First-principles data

formula	space group	method	ε(0)
KRb3Cl4F4	Amm2	PBEsol	8.6